We ran PET-OMat-S (machine-learned potential) on InGa2PSb2 [I-4m2, No. 119] and found that its mean atomic volume is 28.8 Å^3/atom.